DFT results

formula & symmetry & system & theory & result \\
\hline
GaAlNP & Pmm2 & +2% (001) biaxial strain & PBEsol & lattice constant a 3.558 Å; lattice constant b 3.601 Å; lattice constant c 4.781 Å; density 3.841 g/cm³; mean distance to the nearest neighbour 2.077 Å; shortest distance from Ga to its first shell of neighbours 2.082 Å \\
Al$_2$TaNbS$_8$ & C2 & -3% (001) biaxial strain & HSE06@PBE & calculated smallest direct gap 2.631 eV \\